DFT results

We ran DFT-LDA on GaN (wurtzite), Zn content 8.33% and Nb content 4.17% of cation sites (fully relaxed, single Ga42Zn4Nb2N48 SQS, single domain) (remark: the same calculation in r2SCAN+rVV10 missed its lab check) and found that its piezoelectric strain constant d33 is 3.4 pm/V, its piezoelectric strain constant d31 is -1.7 pm/V, its piezoelectric strain constant d15 is -3.4 pm/V and its effective piezoelectric coefficient d33,f of a clamped film along c is 2.45 pm/V.
When polar orthorhombic (Pca21) HfO2 with Sc on 6.25% of the cation sites and compensating vacancies on 1.56% of the O sites (stress-free, one quasi-random Hf30Sc2O63 cell, single domain, axis 1 the long one and 3 along the polarization as counted from fluorite) is calculated with DFT (PBEsol) (remark: not checked against measurements), the piezoelectric strain constant d33 is -1.8 pm/V, the piezoelectric strain constant d31 is -2.3 pm/V, the piezoelectric strain constant d32 is -1.9 pm/V, the piezoelectric strain constant d15 is -2.3 pm/V, the piezoelectric strain constant d24 is 7.7 pm/V and the effective piezoelectric coefficient d33,f of a clamped film along c is -3.10 pm/V.
When polar orthorhombic (Pca21) ZrO2 with Sr on 3.12% of the cation sites and W on 3.12% of the cation sites (stress-free, one quasi-random Zr30SrWO64 cell, single domain, axis 1 the long one and 3 along the polarization as counted from fluorite) is calculated with DFT (PBEsol) (remark: not checked against measurements), the piezoelectric strain constant d33 is -2.8 pm/V, the piezoelectric strain constant d31 is -4.4 pm/V, the piezoelectric strain constant d32 is -2.6 pm/V, the piezoelectric strain constant d15 is -3.7 pm/V, the piezoelectric strain constant d24 is 10.5 pm/V and the effective piezoelectric coefficient d33,f of a clamped film along c is -5.00 pm/V.
We ran DFT-LDA on wurtzite AlN with Mg on 12.5% of the cation sites and Sn on 12.5% of the cation sites (stress-free, one quasi-random Al36Mg6Sn6N48 cell, single domain) (remark: the same calculation in r2SCAN+rVV10 missed its lab check) and found that its piezoelectric strain constant d33 is 7.9 pm/V, its piezoelectric strain constant d31 is -3.3 pm/V, its piezoelectric strain constant d15 is -4.1 pm/V and its effective piezoelectric coefficient d33,f of a clamped film along c is 5.64 pm/V.
When Hf0.5Zr0.5O2:(Al,Ta) in the polar Pca2₁ phase, on 6.25% and 6.25% of cation sites respectively (zero stress, single Hf14Zr14Al2Ta2O64 SQS, single domain, axis 1 ∥ long axis, axis 3 ∥ P (fluorite reference)) is calculated with r2SCAN+rVV10 (remark: not checked against measurements), the piezoelectric strain constant d33 is -2.3 pm/V, the piezoelectric strain constant d31 is -5.7 pm/V, the piezoelectric strain constant d32 is -2.1 pm/V, the piezoelectric strain constant d15 is -5.0 pm/V, the piezoelectric strain constant d24 is 8.7 pm/V and the effective piezoelectric coefficient d33,f of a clamped film along c is -4.35 pm/V.
When La,Y-codoped polar orthorhombic (Pca2_1) HfO2 with La on 6.25% and Y on 6.25% of the cation sites and compensating vacancies on 3.12% of the O sites (zero stress, single Hf28La2Y2O62 SQS, single domain, axis 1 ∥ long axis, axis 3 ∥ P (fluorite reference)) is calculated with HSE06 hybrid DFT (remark: not checked against measurements), the piezoelectric strain constant d33 is -1.0 pm/V, the piezoelectric strain constant d31 is 0.3 pm/V, the piezoelectric strain constant d32 is -2.4 pm/V, the piezoelectric strain constant d15 is -0.2 pm/V, the piezoelectric strain constant d24 is 10.9 pm/V and the effective piezoelectric coefficient d33,f of a clamped film along c is -1.74 pm/V.
When lutetium-doped wurtzite AlN (8.33% of cation sites) (fully relaxed, single Al44Lu4N48 SQS, single domain) is calculated with DFT (PBEsol) (remark: the same calculation in r2SCAN+rVV10 missed its lab check), the piezoelectric strain constant d33 is 8.5 pm/V, the piezoelectric strain constant d31 is -3.5 pm/V, the piezoelectric strain constant d15 is -3.2 pm/V and the effective piezoelectric coefficient d33,f of a clamped film along c is 5.87 pm/V.
When AlN (wurtzite), Ga content 12.5% and Gd content 12.5% of cation sites (fully relaxed, single Al36Ga6Gd6N48 SQS, single domain) is calculated with r2SCAN meta-GGA (remark: the same calculation in r2SCAN+rVV10 missed its lab check), the piezoelectric strain constant d33 is 6.9 pm/V, the piezoelectric strain constant d31 is -3.0 pm/V, the piezoelectric strain constant d15 is -4.1 pm/V and the effective piezoelectric coefficient d33,f of a clamped film along c is 4.67 pm/V.
When GaN (wurtzite), Be content 25% and Hf content 25% of cation sites (fully relaxed, single Ga24Be12Hf12N48 SQS, single domain) is calculated with DFT-LDA (remark: the same calculation in r2SCAN+rVV10 missed its lab check), the piezoelectric strain constant d33 is 10.7 pm/V, the piezoelectric strain constant d31 is -4.3 pm/V, the piezoelectric strain constant d15 is -1.9 pm/V and the effective piezoelectric coefficient d33,f of a clamped film along c is 6.55 pm/V.
We ran DFT-LDA on La,Sc-codoped polar orthorhombic (Pca2_1) HfO2 with La on 6.25% and Sc on 6.25% of the cation sites and compensating vacancies on 3.12% of the O sites (zero stress, single Hf28La2Sc2O62 SQS, single domain, axis 1 ∥ long axis, axis 3 ∥ P (fluorite reference)) (remark: not checked against measurements) and found that its piezoelectric strain constant d33 is -3.1 pm/V, its piezoelectric strain constant d31 is -0.3 pm/V, its piezoelectric strain constant d32 is -3.2 pm/V, its piezoelectric strain constant d15 is -1.0 pm/V, its piezoelectric strain constant d24 is 6.8 pm/V and its effective piezoelectric coefficient d33,f of a clamped film along c is -4.21 pm/V.
When wurtzite Al0.67Sc0.33N with Ge on 6.25% of the cation sites and compensating vacancies on 2.08% of the cation sites (stress-free, one quasi-random Al28Sc16Ge3N48 cell, single domain) is calculated with DFT (PBEsol) (remark: the same calculation in r2SCAN+rVV10 missed its lab check), the piezoelectric strain constant d33 is 27.5 pm/V, the piezoelectric strain constant d31 is -9.3 pm/V, the piezoelectric strain constant d15 is -2.8 pm/V and the effective piezoelectric coefficient d33,f of a clamped film along c is 15.04 pm/V.
We ran HSE06 hybrid DFT on GaN (wurtzite), Mg content 25% and W content 8.33% of cation sites (fully relaxed, single Ga32Mg12W4N48 SQS, single domain) (remark: the same calculation in r2SCAN+rVV10 missed its lab check) and found that its piezoelectric strain constant d33 is 4.6 pm/V, its piezoelectric strain constant d31 is -1.9 pm/V, its piezoelectric strain constant d15 is -2.9 pm/V and its effective piezoelectric coefficient d33,f of a clamped film along c is 3.34 pm/V.
We ran HSE06 hybrid DFT on polar orthorhombic (Pca21) Hf0.5Zr0.5O2 with Co on 6.25% of the cation sites and compensating vacancies on 3.12% of the O sites (stress-free, one quasi-random Hf15Zr15Co2O62 cell, single domain, axis 1 the long one and 3 along the polarization as counted from fluorite) (remark: not checked against measurements) and found that its piezoelectric strain constant d33 is -0.7 pm/V, its piezoelectric strain constant d31 is -2.1 pm/V, its piezoelectric strain constant d32 is -2.0 pm/V, its piezoelectric strain constant d15 is -0.5 pm/V, its piezoelectric strain constant d24 is 7.0 pm/V and its effective piezoelectric coefficient d33,f of a clamped film along c is -1.88 pm/V.
When Y,Ce-codoped polar orthorhombic (Pca2_1) Hf0.5Zr0.5O2 with Y on 6.25% and Ce on 3.12% of the cation sites and compensating vacancies on 1.56% of the O sites (zero stress, single Zr15Hf14Y2CeO63 SQS, single domain, axis 1 ∥ long axis, axis 3 ∥ P (fluorite reference)) is calculated with DFT-LDA (remark: not checked against measurements), the piezoelectric strain constant d33 is -3.0 pm/V, the piezoelectric strain constant d31 is 0.5 pm/V, the piezoelectric strain constant d32 is -3.0 pm/V, the piezoelectric strain constant d15 is -0.4 pm/V, the piezoelectric strain constant d24 is 9.1 pm/V and the effective piezoelectric coefficient d33,f of a clamped film along c is -3.93 pm/V.
We ran r2SCAN+rVV10 on ferroelectric orthorhombic (Pca2_1) Hf0.25Zr0.75O2 with 6.25% uncompensated oxygen vacancies (per O site) (zero stress, single Zr24Hf8O60 SQS, single domain, axis 1 ∥ long axis, axis 3 ∥ P (fluorite reference)) (remark: not checked against measurements) and found that its piezoelectric strain constant d33 is -5.5 pm/V, its piezoelectric strain constant d31 is -1.0 pm/V, its piezoelectric strain constant d32 is -2.6 pm/V, its piezoelectric strain constant d15 is -2.3 pm/V, its piezoelectric strain constant d24 is 7.3 pm/V and its effective piezoelectric coefficient d33,f of a clamped film along c is -6.80 pm/V.
When polar orthorhombic (Pca21) Hf0.5Zr0.5O2 with Ce on 12.5% of the cation sites (stress-free, one quasi-random Hf14Zr14Ce4O64 cell, single domain, axis 1 the long one and 3 along the polarization as counted from fluorite) is calculated with r2SCAN+rVV10 (remark: not checked against measurements), the piezoelectric strain constant d33 is -3.0 pm/V, the piezoelectric strain constant d31 is -2.1 pm/V, the piezoelectric strain constant d32 is -2.2 pm/V, the piezoelectric strain constant d15 is -2.1 pm/V, the piezoelectric strain constant d24 is 7.9 pm/V and the effective piezoelectric coefficient d33,f of a clamped film along c is -4.44 pm/V.
We ran r2SCAN meta-GGA on polar orthorhombic (Pca21) HfO2 with La on 6.25% of the cation sites and compensating vacancies on 1.56% of the O sites (stress-free, one quasi-random Hf30La2O63 cell, single domain, axis 1 the long one and 3 along the polarization as counted from fluorite) (remark: not checked against measurements) and found that its piezoelectric strain constant d33 is -1.8 pm/V, its piezoelectric strain constant d31 is -4.3 pm/V, its piezoelectric strain constant d32 is -2.1 pm/V, its piezoelectric strain constant d15 is -5.0 pm/V, its piezoelectric strain constant d24 is 6.1 pm/V and its effective piezoelectric coefficient d33,f of a clamped film along c is -3.62 pm/V.
When ZrO2:(Mg,Nb) in the polar Pca2₁ phase, on 3.12% and 6.25% of cation sites respectively (zero stress, single Zr29Nb2MgO64 SQS, single domain, axis 1 ∥ long axis, axis 3 ∥ P (fluorite reference)) is calculated with r2SCAN+rVV10 (remark: not checked against measurements), the piezoelectric strain constant d33 is -2.7 pm/V, the piezoelectric strain constant d31 is -3.6 pm/V, the piezoelectric strain constant d32 is -3.2 pm/V, the piezoelectric strain constant d15 is -3.4 pm/V, the piezoelectric strain constant d24 is 9.0 pm/V and the effective piezoelectric coefficient d33,f of a clamped film along c is -4.65 pm/V.
When polar orthorhombic (space group No. 29) ZrO2 with Sn on 6.25% of cation sites and uncompensated V_O on 3.12% of the O sublattice (zero stress, single Zr30Sn2O62 SQS, single domain, axis 1 ∥ long axis, axis 3 ∥ P (fluorite reference)) is calculated with DFT-LDA (remark: not checked against measurements), the piezoelectric strain constant d33 is -2.7 pm/V, the piezoelectric strain constant d31 is -1.2 pm/V, the piezoelectric strain constant d32 is -4.3 pm/V, the piezoelectric strain constant d15 is -2.8 pm/V, the piezoelectric strain constant d24 is 9.4 pm/V and the effective piezoelectric coefficient d33,f of a clamped film along c is -4.56 pm/V.
We ran DFT (PBEsol) on wurtzite Al0.67Sc0.33N with P on 2.08% of the anion sites (stress-free, one quasi-random Al32Sc16PN47 cell, single domain) (remark: the same calculation in r2SCAN+rVV10 missed its lab check) and found that its piezoelectric strain constant d33 is 25.8 pm/V, its piezoelectric strain constant d31 is -9.2 pm/V, its piezoelectric strain constant d15 is -2.6 pm/V and its effective piezoelectric coefficient d33,f of a clamped film along c is 13.66 pm/V.
We ran DFT (PBEsol) on polar orthorhombic (Pca21) HfO2 with Eu on 6.25% of the cation sites and compensating vacancies on 1.56% of the O sites (stress-free, one quasi-random Hf30Eu2O63 cell, single domain, axis 1 the long one and 3 along the polarization as counted from fluorite) (remark: not checked against measurements) and found that its piezoelectric strain constant d33 is -2.3 pm/V, its piezoelectric strain constant d31 is -2.2 pm/V, its piezoelectric strain constant d32 is -2.1 pm/V, its piezoelectric strain constant d15 is -2.6 pm/V, its piezoelectric strain constant d24 is 7.6 pm/V and its effective piezoelectric coefficient d33,f of a clamped film along c is -3.70 pm/V.
We ran r2SCAN+rVV10 on gadolinium-doped wurtzite GaN (41.7% of cation sites) (fully relaxed, single Ga28Gd20N48 SQS, single domain) (remark: this method missed its lab check) and found that its piezoelectric strain constant d33 is 18.7 pm/V, its piezoelectric strain constant d31 is -8.8 pm/V, its piezoelectric strain constant d15 is -7.8 pm/V and its effective piezoelectric coefficient d33,f of a clamped film along c is 8.44 pm/V.
When polar Pca2₁ ZrO2 containing In on 12.5% of cation sites together with compensating O-site vacancies on 3.12% of O sites (zero stress, single Zr28In4O62 SQS, single domain, axis 1 ∥ long axis, axis 3 ∥ P (fluorite reference)) is calculated with DFT (PBEsol) (remark: not checked against measurements), the piezoelectric strain constant d33 is -2.2 pm/V, the piezoelectric strain constant d31 is -2.7 pm/V, the piezoelectric strain constant d32 is -2.5 pm/V, the piezoelectric strain constant d15 is -2.3 pm/V, the piezoelectric strain constant d24 is 10.1 pm/V and the effective piezoelectric coefficient d33,f of a clamped film along c is -3.87 pm/V.
We ran r2SCAN+rVV10 on gadolinium-doped wurtzite Ga0.75Sc0.25N (4.17% of cation sites) (fully relaxed, single Ga34Sc12Gd2N48 SQS, single domain) (remark: this method missed its lab check) and found that its piezoelectric strain constant d33 is 11.0 pm/V, its piezoelectric strain constant d31 is -4.4 pm/V, its piezoelectric strain constant d15 is -3.8 pm/V and its effective piezoelectric coefficient d33,f of a clamped film along c is 6.76 pm/V.
When Hf0.5Zr0.5O2:(In,Ta) in the polar Pca2₁ phase, on 12.5% and 12.5% of cation sites respectively (zero stress, single Hf12Zr12In4Ta4O64 SQS, single domain, axis 1 ∥ long axis, axis 3 ∥ P (fluorite reference)) is calculated with HSE06 hybrid DFT (remark: not checked against measurements), the piezoelectric strain constant d33 is -2.4 pm/V, the piezoelectric strain constant d31 is -10.3 pm/V, the piezoelectric strain constant d32 is -1.0 pm/V, the piezoelectric strain constant d15 is -6.7 pm/V, the piezoelectric strain constant d24 is 5.4 pm/V and the effective piezoelectric coefficient d33,f of a clamped film along c is -4.55 pm/V.
When wurtzite AlN with B on 4.17% of the cation sites (stress-free, one quasi-random Al46B2N48 cell, single domain) is calculated with DFT-LDA (remark: the same calculation in r2SCAN+rVV10 missed its lab check), the piezoelectric strain constant d33 is 5.7 pm/V, the piezoelectric strain constant d31 is -2.4 pm/V, the piezoelectric strain constant d15 is -2.8 pm/V and the effective piezoelectric coefficient d33,f of a clamped film along c is 4.27 pm/V.
We ran HSE06 hybrid DFT on La,Al-codoped polar orthorhombic (Pca2_1) Hf0.5Zr0.5O2 with La on 6.25% and Al on 6.25% of the cation sites and compensating vacancies on 3.12% of the O sites (zero stress, single Hf14Zr14La2Al2O62 SQS, single domain, axis 1 ∥ long axis, axis 3 ∥ P (fluorite reference)) (remark: not checked against measurements; the polar phase is strongly distorted) and found that its piezoelectric strain constant d33 is -2.4 pm/V, its piezoelectric strain constant d31 is -2.2 pm/V, its piezoelectric strain constant d32 is -3.5 pm/V, its piezoelectric strain constant d15 is -4.7 pm/V, its piezoelectric strain constant d24 is 12.9 pm/V and its effective piezoelectric coefficient d33,f of a clamped film along c is -3.91 pm/V.
We ran r2SCAN+rVV10 on wurtzite AlN with La on 16.7% of the cation sites, with the dopants confined to every second basal plane (stress-free, Al40La8N48 cell, single domain) (remark: this method missed its lab check) and found that its piezoelectric strain constant d33 is 5.0 pm/V, its piezoelectric strain constant d31 is -2.5 pm/V, its piezoelectric strain constant d15 is -9.1 pm/V and its effective piezoelectric coefficient d33,f of a clamped film along c is 3.48 pm/V.
We ran r2SCAN meta-GGA on scandium-doped wurtzite GaN (12.5% of cation sites) (fully relaxed, single Ga42Sc6N48 SQS, single domain) (remark: the same calculation in r2SCAN+rVV10 missed its lab check) and found that its piezoelectric strain constant d33 is 4.4 pm/V, its piezoelectric strain constant d31 is -2.0 pm/V, its piezoelectric strain constant d15 is -3.1 pm/V and its effective piezoelectric coefficient d33,f of a clamped film along c is 3.08 pm/V.
We ran HSE06 hybrid DFT on ZnO (wurtzite), Na content 8.33% and In content 8.33% of cation sites (fully relaxed, single Zn40Na4In4O48 SQS, single domain) (remark: the same calculation in r2SCAN+rVV10 missed its lab check) and found that its piezoelectric strain constant d33 is 13.6 pm/V, its piezoelectric strain constant d31 is -6.1 pm/V, its piezoelectric strain constant d15 is -10.8 pm/V and its effective piezoelectric coefficient d33,f of a clamped film along c is 7.02 pm/V.
When ZrO2:(Gd,Ta) in the polar Pca2₁ phase, on 6.25% and 6.25% of cation sites respectively (zero stress, single Zr28Gd2Ta2O64 SQS, single domain, axis 1 ∥ long axis, axis 3 ∥ P (fluorite reference)) is calculated with r2SCAN+rVV10 (remark: not checked against measurements), the piezoelectric strain constant d33 is -3.0 pm/V, the piezoelectric strain constant d31 is -2.9 pm/V, the piezoelectric strain constant d32 is -3.0 pm/V, the piezoelectric strain constant d15 is -2.9 pm/V, the piezoelectric strain constant d24 is 9.1 pm/V and the effective piezoelectric coefficient d33,f of a clamped film along c is -4.91 pm/V.
We ran r2SCAN+rVV10 on yttrium-doped wurtzite AlN (33.3% of cation sites) (fully relaxed, single Al32Y16N48 SQS, single domain) (remark: this method missed its lab check) and found that its piezoelectric strain constant d33 is 17.3 pm/V, its piezoelectric strain constant d31 is -7.5 pm/V, its piezoelectric strain constant d15 is -5.7 pm/V and its effective piezoelectric coefficient d33,f of a clamped film along c is 9.25 pm/V.